zinc-blende Si0.5Ge0.5, rhenium replacing silicon, an ordered alloy, charge +1, spin 1, about Td symmetry, nucleus: Ge with 3 Si at 2.41 Å and 1 Re at 2.46 Å, 2.46 Å from the atom with the most spin, mean of 4 alike by DD-PBE0 on HSE06 geometries (remark: the isotropic part lacks core polarization) => ⁷³Ge Fermi contact hyperfine interaction 10.0 MHz, anisotropic ⁷³Ge hyperfine coupling constant b (A∥ = a + 2b) 0.73 MHz
diamond-cubic Ge (Fd-3m), Ga on Ge's site next to a vacancy of Ge, at the measured lattice, charge -2, spin 1/2, about Cs symmetry, nucleus: Ge with 4 Ge at 2.45 to 2.52 Å, 2.52 Å from the atom with the most spin, mean of 2 alike by HSE06 (remark: probably depends on the cell's size; sensitive to the k-mesh; rough, as it's sensitive to the k-mesh; the isotropic part lacks core polarization) => ⁷³Ge Fermi contact hyperfine interaction -19.7 MHz, anisotropic ⁷³Ge hyperfine coupling constant b (A∥ = a + 2b) -3.44 MHz
argutite (GeO2), arsenic replacing germanium next to fluorine replacing oxygen, charge +1, spin 1/2, about Cs symmetry, nucleus: Ge with 6 O at 1.84 to 1.93 Å, 2.84 Å from the atom with the most spin by HSE06 (remark: this charge is never the stable one; the isotropic part lacks core polarization) => ⁷³Ge Fermi contact hyperfine interaction -14.6 MHz, anisotropic ⁷³Ge hyperfine coupling constant b (A∥ = a + 2b) -0.14 MHz
cubic Y2O3 (Ia-3), Ca on Y's site next to Ge on Y's site, charge +2, spin 1, on the Y site with 6 O at a mean 2.28 Å and the Y site with 6 O at a mean 2.28 Å, about C1 symmetry, nucleus: Ge with 4 O at 1.78 to 1.80 Å, part of the defect, 2.91 Å from the atom with the most spin by DD-PBE0 on HSE06 geometries (remark: the isotropic part lacks core polarization) => ⁷³Ge Fermi contact hyperfine interaction 0.96 MHz, anisotropic ⁷³Ge hyperfine coupling constant b (A∥ = a + 2b) -0.03 MHz
wurtzite AlN (P63mc), Ge on Al's site next to Zn on Al's site, charge +1, spin 1/2, about C1 symmetry, nucleus: Ge with 4 N at 1.83 to 1.88 Å, part of the defect, 3.76 Å from the atom with the most spin by r2SCAN on HSE06 geometries (remark: the isotropic part lacks core polarization) => ⁷³Ge Fermi contact hyperfine interaction 0.94 MHz, anisotropic ⁷³Ge hyperfine coupling constant b (A∥ = a + 2b) -0.05 MHz